Simulation summary

| crystal | symmetry | system | functional | remark | result |
|---|---|---|---|---|---|
| amorphous In-Zn-O with In:Zn = 1:3 | - | Zn atom (bonded to 3 O; to 4 O without the defect; 1.48 Å from the defect) at an O vacancy holding one H (charge -1; as H on metal; the missing O was bonded to 1 In and 3 Zn; nearest metals Zn at 1.5 Å, Zn at 1.7 Å, Zn at 1.8 Å, Zn at 2.6 Å and Zn at 2.9 Å) | HSE06 on r2SCAN geometries | such values missed their lab check; a learned potential made the glass; metals trap two of the electrons, and in HSE06 such forms are almost never as stable as charge +1 | quadrupole coupling C_Q of ⁶⁷Zn 14.8 MHz |
| substoichiometric antipolar Pbca Hf$_{0.5}$Zr$_{0.5}$O$_{2}$ missing 3.12% of its oxygen atoms, with the vacancies uncompensated | - | stress-free, one quasi-random Hf16Zr16O62 cell | r2SCAN+rVV10 | - | volume per cation site 33.13 Å³ |
| gas-phase dissociation HfMeCl → HfMe + Cl | - | - | ωB97M-V//ωB97X-D3(BJ) | not checked against measurements | bond dissociation energy at 0 K 5.18 eV |
| 2H-aluminum nitride | - | N monovacancy, charge +3, atom: Al with 3 N at 1.80 to 1.81 Å, 2.3 Å from the defect | HSE06 ΔSCF on r2SCAN geometries | such values missed their lab check, which had only other elements | core-level Al 2p binding-energy shift (relative to the perfect crystal) 2.23 eV |
| amorphous InGaZnO$_{4}$ with 6.9×10¹⁴ OH/cm² | - | reaction O-Sn(NMe2)3* + H2O → O-Sn(NMe2)2(OH)* + HNMe2 (co-reactant's ligand exchange; following O-H* + Sn(NMe2)4 → O-Sn(NMe2)3* + HNMe2; the grafted Sn is bonded to two O of the surface), 1.16 nm² cell | RPBE//r2SCAN+rVV10 | not checked against measurements; one patch of a glass that a learned potential made | adsorption energy before reaction (negative if bound) -0.38 eV; reaction energy (from the separated reactants to the separated products) -0.76 eV; reaction energy (from the separated reactants to the separated products, at the best site found) -0.65 eV; reaction energy (from the separated reactants to the adsorbed products, before desorption) -0.74 eV; desorption energy of the gaseous product -0.02 eV |
| wurtzite gallium(III) nitride | - | Ni atom occupying a Ga lattice site, neutral, 3 unpaired electrons, 1e20 defects/cm³ | HSE06 (partly with r2SCAN force constants) + T-matrix and Boltzmann transport | the same calculation in r2SCAN missed its lab check; leaves out scattering by the defect's spin or reorientation | mean phonon-defect scattering rate from the mass change alone (1 THz) 0.0011 ns⁻¹; mean phonon-defect scattering rate from the mass change alone (1.5 THz) 0.0056 ns⁻¹; mean phonon-defect scattering rate from the mass change alone (2 THz) 0.018 ns⁻¹; mean phonon-defect scattering rate from the mass change alone (3 THz) 0.11 ns⁻¹; mean phonon-defect scattering rate from the mass change alone (4 THz) 0.52 ns⁻¹; mean phonon-defect scattering rate from the mass change alone (6 THz) 3.9 ns⁻¹ |
| gas-phase reaction SiCl2(NH2)2 → SiCl2(NH2) + NH2 | - | - | r2SCAN-D4//PBE0-D3(BJ) | not checked against measurements | bond dissociation enthalpy at 298 K 436.0 kJ/mol |
| gaseous Te(CF3) | - | name: (trifluoromethyl)tellurium | binary-encounter-Bethe (BEB) theory on Hartree-Fock orbitals with an ωB97M-V threshold | not checked against measurements | total electron-impact ionization cross section at 70 eV 8.30 Å²; total electron-impact ionization cross section at 100 eV 8.34 Å²; total electron-impact ionization cross section at 200 eV 7.04 Å²; total electron-impact ionization cross section at 500 eV 4.40 Å²; total electron-impact ionization cross section at 1000 eV 2.75 Å² |
| ordered In$_{0.75}$Al$_{0.25}$As | P$\bar{4}$3m, cubic | B atom occupying an As lattice site, an ordered alloy | DFT-HSE06 | a further charge may be stable | highest stable charge 0.00 e; lowest stable charge -2 e |
| amorphous SiO2 with 4.1 OH per nm² | - | reaction O-H* + Hf(NMe2)4 → O-Hf(NMe2)3* + HNMe2 (Hf(NMe2)4 = tetrakis(dimethylamido)hafnium) at a full inhibitor layer of CF3COOH (bound by CF3COOH + OH* → C2O2F3* + H2O; 3.4 per nm²), 1.45 nm² cell, gas at 10 Pa | transition-state theory on optB88-vdW//r2SCAN+rVV10 | not checked against measurements; from a constrained structure, not a true saddle; one patch of a glass that a learned potential made; the slab has a lower form; with estimated vibrations | log10 of the rate constant of the reaction from the adsorbed state in s⁻¹ (250 °C) 7.4 |
| amorphous InGaZnO_x (In/Ga/Zn molar ratio 2/2/1) | - | O atom (of a hydroxyl; neighbours In at 2.17 Å (which has 6 O), In at 2.24 Å (6 O), In at 2.28 Å (6 O); H at 0.988 Å; 0.99 Å from the defect) at interstitial H (charge +1; as a hydroxyl; nearest metals In at 2.3 Å, Ga at 2.6 Å, In at 2.6 Å, In at 2.7 Å and Ga at 2.9 Å) | r2SCAN with half a core hole | such values missed their lab check; a learned potential made the glass | shift of the onset of the O K-edge absorption (relative to the same atom without the defect) 1.97 eV; shift of the centroid of the O K-edge absorption (relative to the same atom without the defect) 1.57 eV |
| CH2CNH adsorbed on Cu(111) | - | - | rev-vdW-DF2 | - | shortest bond from adsorbate C to surface Cu 1.93 Å; shortest bond from adsorbate N to surface Cu 2.04 Å; longest C-H bond length within the adsorbate 1.10 Å; C-C bond length within the adsorbate 1.41 Å; C-N bond length within the adsorbate 1.37 Å; N-H bond length within the adsorbate 1.03 Å |